Computed values

Task: estimate the LAK on r2SCAN geometries result for an O atom (bonded to 1 In and 2 Ga at 1.82 to 2.18 Å) in amorphous InGaZnO<sub>4</sub> (defect-free, quenched sample 6) (remark: such values missed their lab check; a learned potential made the glass).
Answer: ¹⁷O QCC (C_Q) 4.64 MHz